DFT results

When La₅B₄N₉ [Pbcm, orthorhombic] is calculated with r2SCAN, the nearest-neighbour bond length d(B–N) is 1.42 angstrom and the nearest-neighbour bond length d(La–N) is 2.40 angstrom.
We ran r2SCAN on AgTe₂F₁₁ [Ima2, orthorhombic] and found that its nearest-neighbour bond length d(Te–F) is 1.83 angstrom and its nearest-neighbour bond length d(Ag–F) is 2.37 angstrom.
We ran r2SCAN on K2Mg2O3 [P21/c] and found that its nearest-neighbour bond length d(Mg–O) is 1.95 angstrom and its nearest-neighbour bond length d(K–O) is 2.60 angstrom.
When RbMgPO₄ [Pna2₁, orthorhombic] is calculated with r2SCAN, the nearest-neighbour bond length d(P–O) is 1.53 angstrom, the nearest-neighbour bond length d(Mg–O) is 1.91 angstrom and the nearest-neighbour bond length d(Rb–O) is 2.87 angstrom.
We ran r2SCAN on the lanthanum scandium palladium silicide LaScPd₂Si₂ [P3̄m1, trigonal] and found that its nearest-neighbour bond length d(Pd–Si) is 2.50 angstrom, its nearest-neighbour bond length d(Sc–Pd) is 2.81 angstrom and its nearest-neighbour bond length d(La–Si) is 3.26 angstrom.
We ran r2SCAN on the molybdenum manganese silicide Mo₂Mn₃Si [R3̄m, rhombohedral] and found that its shortest Mn–Mn distance is 2.40 angstrom, its nearest-neighbour bond length d(Mn–Si) is 2.42 angstrom and its nearest-neighbour bond length d(Mo–Si) is 2.82 angstrom.
We ran r2SCAN on the yttrium tungsten boride YWB₄ [Pbam, orthorhombic] and found that its shortest B–B distance is 1.76 angstrom, its nearest-neighbour bond length d(W–B) is 2.36 angstrom and its nearest-neighbour bond length d(Y–B) is 2.67 angstrom.
When Ba3Rh2Zn [P21/c] is calculated with r2SCAN, the nearest-neighbour bond length d(Rh–Zn) is 2.46 angstrom and the nearest-neighbour bond length d(Ba–Rh) is 2.94 angstrom.
We ran r2SCAN on NaBaNdSi₃O₉ [P2₁2₁2₁, orthorhombic] and found that its nearest-neighbour bond length d(Si–O) is 1.59 angstrom, its nearest-neighbour bond length d(Na–O) is 2.31 angstrom, its nearest-neighbour bond length d(Nd–O) is 2.35 angstrom and its nearest-neighbour bond length d(Ba–O) is 2.70 angstrom.
When Sr₂La₂CuMnO₈ [C2/m, monoclinic] is calculated with r²SCAN+U, the nearest-neighbour bond length d(Mn–O) is 1.87 angstrom, the nearest-neighbour bond length d(Cu–O) is 1.89 angstrom, the nearest-neighbour bond length d(La–O) is 2.29 angstrom and the nearest-neighbour bond length d(Sr–O) is 2.59 angstrom.
When the scandium palladium telluride Sc₂Pd₉Te [P4/mmm, tetragonal] is calculated with r2SCAN, the nearest-neighbour bond length d(Sc–Pd) is 2.79 angstrom, the shortest Pd–Pd distance is 2.80 angstrom and the nearest-neighbour bond length d(Pd–Te) is 2.82 angstrom.
When Ca2Pt3AuSi4 [P-4m2] is calculated with r2SCAN, the nearest-neighbour bond length d(Pt–Si) is 2.40 angstrom, the nearest-neighbour bond length d(Au–Si) is 2.51 angstrom and the nearest-neighbour bond length d(Ca–Si) is 3.22 angstrom.